First-principles data

Within r2SCAN+rVV10, a MoO₂(100) [P4₂/mnm]/RbF(100) [Fm3̄m] junction (remark: this method failed a lab check: work of separation) is found to have an interface separation energy of 0.18 J/m².
Within r2SCAN+rVV10, an AlB₂(0001) [P6/mmm]/V₂AlC(0001) [P6₃/mmc] junction is found to have an interface separation energy of 5.53 J/m², a shortest nearest-neighbour distance across the interface of 2.13 Å and a work function of AlB₂ minus that of V₂AlC of 1.13 eV.